First-principles data

TiN (100), bare, MoCl5 adsorbed on a full inhibitor layer of 2,2,6,6-tetramethyl-3,5-heptanedione (enol) (bound by Hthd → C11H19O2* + ½ H2; 1.7 per nm²), less one molecule per cell,, 10 Pa gas pressure, 1.78 nm² cell / transition-state theory on rev-vdW-DF2//r²SCAN+rVV10 (remark: not checked against measurements; its electronic state is in doubt; with estimated vibrations) / log10(θ) at adsorption-desorption equilibrium for the intact molecule, 400 °C, reactions ignored: 0.0
m-HfO2(-111) with surface hydroxyls present as bridging OH (2.3 nm⁻²) and terminal OH (2.3 nm⁻²), bis(cyclopentadienyl)ruthenium adsorbed, 10 Pa gas pressure, 1.31 nm² cell / transition-state theory on HSE06-D3(BJ)//r²SCAN+rVV10 (remark: not checked against measurements; the reference surface relaxed to a lower form) / log10(θ) at adsorption-desorption equilibrium for the intact molecule, 250 °C, reactions ignored: -4.0
clean copper (111) surface, dicarbonyl(cyclopentadienyl)cobalt adsorbed on a full inhibitor layer of butanethiol (bound by BuSH → C4H9S* + ½ H2; 6.1 per nm²), 10 Pa gas pressure, 1.48 nm² cell / transition-state theory on r²SCAN+rVV10 (remark: not checked against measurements; with estimated vibrations) / log10(θ) at adsorption-desorption equilibrium for the intact molecule, 250 °C, reactions ignored: -10.4
amorphous SiO2 with 4.1 OH per nm², carrying the product of O-H* + Mo(MeCp)(CO)2(NO) → O-Mo(CO)2(NO)* + MeCpH, H2 adsorbed, 1.45 nm² cell, gas at 10 Pa / transition-state theory on HSE06-D3(BJ)//r²SCAN+rVV10 (remark: not checked against measurements; one patch of a glass that a learned potential made; the slab has a lower form) / log10(θ) at adsorption-desorption equilibrium for the intact molecule, 250 °C, reactions ignored: -7.7